DFT results

[r2SCAN+rVV10] P-3m1 Ta2C(0001) on Pnma NiSi(011): work of separation = 4.91 J/m², shortest distance across = 2.55 Å, contact potential = 0.282 eV